DFT results

## 3R-CaSi2 in R-3m, +2.4% axial strain in the [11-20] direction
DFT (PBEsol) results
remark: doubtful: the k-mesh, or the interpolation on it, may be too coarse
electron-phonon interaction constant lambda: 0.158